LiHg2TlSe2S2 (C2) by DFT-r2SCAN → formation energy -0.50 eV/atom
Ta2V3 (Fmmm) by SevenNet-0 (machine-learned potential) (remark: without LO-TO splitting) → ω_max(Γ) 245 cm^-1
Ti3Pd5 (P4/mmm), +3% biaxial strain in the (001) plane by MACE-MPA-0 (machine-learned potential) → mean atomic volume 16.4 Å3/atom
ScKTe2 (P-3m1), on the lattice of ScAgTe2 by DFT-PBEsol (remark: without LO-TO splitting) → ω_max(Γ) 288 cm^-1
Ti2TaNi (P4/mmm), on the lattice of Ti2MoNi by DFT-r2SCAN → lowest zone-centre optic mode frequency (negative when imaginary) 145.0 cm^-1
CsSnTe3 (P-1) by DFT-HSE06 → calculated band gap 1.25 eV
MgCuAl (Imma) by DFT-r2SCAN → D(E) averaged from about 0.4 eV below to about 0.4 eV above EF 0.241 states/eV per atom
lithium hexafluorobismuthate (P312) by DFT-HSE06 → formation energy -2.21 eV/atom